DFT results

MACE-MPA-0 (machine-learned potential) gives Sc3ZrN4 (space group Cmmm) a ΔEf of -1.95 eV atom⁻¹.
HSE06 hybrid DFT gives Y3AsBi2 (space group P-3m1) a ΔEf of -1.34 eV atom⁻¹.
MS-B86bl predicts that CrAu5 (space group P4/mmm) (remark: not the ground state; doubtful: it includes the strain energy of another functional's geometry) has a ΔEf of 0.02 eV atom⁻¹.
DFT (PBEsol) gives MnRuP4 (space group P2/m) a cell volume per atom of 13.6 Å3/atom.
DFT (PBEsol) predicts that BaSr3Mg2As4 (space group Cm) (+1.5% uniaxial strain along [001], other dimensions held) has a lowest optical-branch frequency at the BZ center (negative for an imaginary mode) of 66.36 cm^-1.
DFT (PBEsol) gives Y2Rh (space group R-3m) (on the lattice of La2Rh) a near-Fermi-level density of states (DOS, window half-width ≈ 0.2 eV) of 0.872 states/eV per atom and an average vF of 3.358 10⁵ m/s.
HSE06 hybrid DFT gives InGa3P4 (space group P3m1) a theoretical smallest valence-to-conduction band gap at the same k-point of 1.682 eV.
vdW-DF3-opt1 gives Y3Ru2Au (space group P4/mmm) a cell volume per atom of 20.2 Å3/atom.